Computed values

When Mg3ZnS2O2 (Cmmm) is calculated with DFT (PBEsol), the average ε_∞ is 5.195 and the n_∞ (orientational average) is 2.279. When ScYO3 (Cm) is calculated with r2SCAN meta-GGA, the average ε_∞ is 4.046 and the n_∞ (orientational average) is 2.011. When monoclinic Mg3Zn2CdTe6 (Cm, No. 8) is calculated with DFT (PBEsol), the average ε_∞ is 7.233 and the n_∞ (orientational average) is 2.689. When RbK2TaO8 (I-4) is calculated with DFT (PBEsol), the average ε_∞ is 2.766, the n_∞ (orientational average) is 1.663 and the birefringence n_∥ − n_⊥ relative to the optic axis is 0.007. When hexagonal Mg4AsBr5 (P-62m, No. 189) is calculated with DFT (PBEsol), the average ε_∞ is 3.992 and the n_∞ (orientational average) is 1.998. When rhombohedral GeSc2TiO6 (R3, No. 146) is calculated with DFT-LDA, the average ε_∞ is 7.149. When orthorhombic Au4BrCl3 (Imm2, No. 44) is calculated with DFT (PBEsol), the average ε_∞ is 5.695 and the n_∞ (orientational average) is 2.386. When rhombohedral Li2MgC2O6 (R-3, No. 148) is calculated with DFT (PBE), the average ε_∞ is 2.602, the n_∞ (orientational average) is 1.613 and the birefringence n_∥ − n_⊥ relative to the optic axis is -0.170.